Simulation summary

According to optB88-vdW, K4Li2Na2Se3Te (No. 42) has an energy relative to the composition-weighted average of K2NaLiTe2 and K2NaLiSe2 in their P-4m2 forms of 8.988 meV per atom.